DFT results

Formula, Symmetry, Method, Result
orthorhombic Y2RhSbO7, "Imma, #74", HSE06 hybrid DFT, calculated E_gap 2.75 eV
hexagonal Ni2SnTe2, "P63/mmc, #194", r2SCAN+rVV10, minimum Ni–Te interatomic distance 2.54 Å; minimum Ni–Sn interatomic distance 2.60 Å
tetragonal Ta4Al5, "I4/mmm, #139", r2SCAN meta-GGA, DOS at the Fermi level 0.34 per eV per atom
tetragonal Y2ZnGa9, "P4/mmm, #123", r2SCAN meta-GGA, n(Y 4d) per atom summed over filled states 2.4; normalized first moment of the occupied Y 4d projected density of states about E_F -2.76 eV; n(Zn 3d) per atom summed over filled states 9.9; normalized first moment of the occupied Zn 3d projected density of states about E_F -8.02 eV; n(Ga 4s) per atom summed over filled states 1.2; normalized first moment of the occupied Ga 4s projected density of states about E_F -6.03 eV
triclinic C10H22N4O8, "P1, #1", HSE06 hybrid DFT, calculated E_gap 4.14 eV
KMnCl3, Pnma, r2SCAN+U, spacing between the uppermost valence band and the next one of like spin 0.00 eV
monoclinic LaMgMnSnO6, "Pc, #7", r2SCAN+U, modulus of rigidity (G) 69.1 GPa; elastic modulus (E) 179 GPa; Poisson's coefficient ν 0.29; crystallographic density D_x 6.00 g/cc; bulk modulus under hydrostatic loading 138 GPa; universal elastic anisotropy (A_U) 0.34
monoclinic La6As3P2O, "C2/m, #12", r2SCAN+rVV10, ε′(633 nm) 7.9; imaginary part of the relative permittivity at 633 nm 7.8
tetragonal FePd6Au, "P4/mmm, #123", r2SCAN meta-GGA, C11 223 GPa; C12 163 GPa; C13 155 GPa; C33 228 GPa; C44 76.3 GPa; C66 85.8 GPa
AgCuPSe4, I-4, r2SCAN+rVV10, ε′(633 nm) 6.9; imaginary part of the relative permittivity at 633 nm 1.2
triclinic Li3Ni3FeO8, "P-1, #2", r2SCAN+U, energy above the convex hull 34 meV/atom; crystallographic density D_x 4.64 g/cc
monoclinic Sr2PbPtO6, "P21/c, #14", r2SCAN meta-GGA, energy above the convex hull 19 meV/atom; crystal binding energy relative to isolated atoms 4.72 eV/atom; crystallographic density D_x 8.21 g/cc; formation energy per atom including spin-orbit coupling -1.797 eV/atom